formula & theory & remark & thermochemical reaction threshold ΔE(0 K) [eV] \\
\hline
gas-phase dissociative electron attachment e⁻ + TeH(vinyl) → Te(vinyl)⁻ + H & PBE0-D3(BJ)//ωB97X-D3(BJ) & not checked against measurements & 0.69 \\
the gas-phase dissociative electron attachment e⁻ + Al(vinyl)Cl → AlCl⁻ + C2H3 & ωB97M-V//ωB97X-D3(BJ) & not checked against measurements & 1.64 \\
the gas-phase dissociative electron attachment e⁻ + NbF → Nb + F⁻ & ωB97M-V//ωB97X-D3(BJ) & not checked against measurements & 2.54 \\
the gas-phase dissociative electron attachment e⁻ + TeOF4 → TeOF3 + F⁻ & B2GP-PLYP-D3(BJ)//ωB97X-D3(BJ) & not checked against measurements & -0.19 \\